When Sc substituting for Ba in BaSi2 (space group P4332) (1 in 8) is calculated with N12, the ΔE_sub is 0.7 eV. When a lead atom occupying a zirconium lattice site in Sc2ZrN3 (space group P-3m1, No. 164) (1-in-4 replacement) is calculated with BEEF-vdW, the ΔE_sub is 7.1 eV. When Ru substituting for Sn in L12 Pd3Sn (space group Pm-3m) (1 in 8) is calculated with PET-OMat-S+D3(BJ) (machine-learned potential), the ΔE_sub is 3.5 eV. When an arsenic atom occupying a selenium lattice site (site 2 of 3) in La3CuSiSe7 (space group P63, No. 173) (1-in-14 replacement) is calculated with PBEsol, the ΔE_sub is 2.2 eV. We ran optB88-vdW on an antimony atom occupying an iridium lattice site in Ca2IrCuN (space group P4/mmm, No. 123) (1-in-6 replacement) (remark: doubtful: it includes the strain energy of another functional's geometry) and found that its ΔE_sub is 1.9 eV. When a silver atom occupying a gold lattice site in LaAu2ZnGa (space group I-4m2, No. 119) (1-in-10 replacement) is calculated with HSE06 (remark: doubtful: it includes the strain energy of another functional's geometry), the ΔE_sub is 0.9 eV. When a selenium atom occupying a nitrogen lattice site (next to 2 Nb and 4 Zr) in Zr2TiNb2N5 (space group I4mm, No. 107) (1-in-25 replacement) is calculated with PBEsol, the ΔE_sub is 5.3 eV. We ran r2SCAN+rVV10 on a manganese atom occupying an iron lattice site in WFePd6 (space group P4/mmm, No. 123) (1-in-4 replacement) and found that its ΔE_sub is -1.4 eV. We ran PBEsol on a sulfur atom occupying a phosphorus lattice site in cobalt phosphoselenide (space group P21/c, No. 14) (1-in-8 replacement) and found that its ΔE_sub is 0.5 eV. We ran r²SCAN on a selenium atom occupying a phosphorus lattice site (site 3 of 7) in Ga6Al2NP7 (space group R3m, No. 160) (1-in-21 replacement) and found that its ΔE_sub is 0.5 eV. We ran AM05 on an indium atom occupying an antimony lattice site (site 1 of 2) in Ca8BiSb5 (space group I-4, No. 82) (1-in-10 replacement) and found that its ΔE_sub is 1.1 eV. We ran r2SCAN+rVV10 on an iodine atom occupying a tellurium lattice site (next to 1 Nb and 2 W) in NbW2MoTe8 (space group Pmm2, No. 25) (1-in-16 replacement) and found that its ΔE_sub is -0.2 eV. When a sulfur atom occupying an iodine lattice site (site 1 of 2) in Ba4PbSeI2 (space group P2/m, No. 10) (1-in-8 replacement) is calculated with r2SCAN+rVV10, the ΔE_sub is -0.3 eV. We ran HSE06 on a gold atom occupying a palladium lattice site (site 1 of 2) in palladium trifluoride (space group P321, No. 150) (1-in-9 replacement) (remark: doubtful: the cell isn't fully relaxed) and found that its ΔE_sub is 1.4 eV. When a gallium atom occupying a mercury lattice site in AgCuHgSiSe4 (space group I-4, No. 82) (1-in-4 replacement) is calculated with r²SCAN, the ΔE_sub is 0.0 eV. We ran r2SCAN+rVV10 on a scandium atom occupying an yttrium lattice site (site 1 of 3) in B-type yttria (1-in-18 replacement) and found that its ΔE_sub is 0.5 eV. We ran PBEsol on a carbon atom occupying a nitrogen lattice site (site 1 of 4) in Sn3Ge2SiN8 (space group R3m, No. 160) (1-in-32 replacement) and found that its ΔE_sub is 3.4 eV. When a mercury atom occupying a zinc lattice site (site 1 of 3) in MgZn3S4 (space group Cm, No. 8) (1-in-12 replacement) is calculated with r²SCAN, the ΔE_sub is 1.6 eV. We ran r2SCAN+rVV10 on a rhodium atom occupying a titanium lattice site in anatase titanium dioxide (space group I41/amd, No. 141) (1-in-10 replacement) and found that its ΔE_sub is 8.8 eV. When a cobalt atom occupying an indium lattice site in Pd3In (space group Pm-3m, No. 221) (1-in-8 replacement) is calculated with TM (remark: doubtful: it includes the strain energy of another functional's geometry), the ΔE_sub is 2.9 eV. When a magnesium atom occupying a germanium lattice site in germanium disulfide (space group I-42d, No. 122) (1-in-10 replacement) is calculated with r2SCAN+rVV10, the ΔE_sub is 0.8 eV. When S substituting for Br (1-fold site) in Rb2TeBr6 (space group I4/m) (1 in 24) is calculated with PBEsol, the ΔE_sub is 2.2 eV. We ran MACE-MPA-0 (machine-learned potential) on a potassium atom occupying a thorium lattice site in cubic Laves phase Mg2Th (1-in-8 replacement) and found that its ΔE_sub is 1.0 eV. When a sulfur atom occupying an oxygen lattice site in Hf2Zr2C3O (space group R-3m, No. 166) (1-in-4 replacement) is calculated with vdW-DF2 (remark: doubtful: it includes the strain energy of another functional's geometry), the ΔE_sub is 3.3 eV.